Computed values

crystal & space group & theory & result \\
\hline
BaCoIrAs2 & I-4m2 & r2SCAN & abs(m$_{spin}$) on Co (SOC) 1.35 μ_B \\
orthorhombic FeGePt$_{2}$ & #69 & r2SCAN & abs(m$_{spin}$) on Fe (SOC) 2.99 μ_B \\
hexagonal B$_{2}$HfMn$_{3}$ & #191 & r2SCAN & abs(m$_{spin}$) on Hf (SOC) 0.30 μ_B; abs(m$_{spin}$) on Mn (SOC) 2.01 μ_B; abs(m$_{spin}$) on B (SOC) 0.16 μ_B; net spin magnetic moment including spin–orbit interaction 5.63 μB per formula unit \\
tetragonal CoPtW$_{2}$ & #139 & r2SCAN & abs(m$_{spin}$) on Co (SOC) 1.30 μ_B \\
Ra2CaPuO6 & C2/m & r2SCAN+U & abs(m$_{spin}$) on Pu (SOC) 1.96 μ_B \\
KPbCo2Br8 & R-3 & r2SCAN+U+rVV10 & abs(m$_{spin}$) on Co (SOC) 2.57 μ_B \\
tetragonal NiPd$_{12}$Pt$_{3}$ & #123 & r2SCAN & abs(m$_{spin}$) on Ni (SOC) 1.14 μ_B; abs(m$_{spin}$) on Pt (SOC) 0.27 μ_B; net spin magnetic moment including spin–orbit interaction 5.20 μB per formula unit \\
monoclinic MoNpO$_{6}$Sr$_{2}$ & #14 & r2SCAN+U & abs(m$_{spin}$) on Np (SOC) 1.85 μ_B; abs(m$_{spin}$) on Mo (SOC) 1.68 μ_B; net spin magnetic moment including spin–orbit interaction 4.88 μB per formula unit \\